First-principles data

1. SnGeSi2O8 (Imm2), +2% biaxial strain in the (010) plane: SevenNet-0 (machine-learned potential) strain energy 14.54 meV atom⁻¹, avg. in-plane stress (+ = tension) 11.61 GPa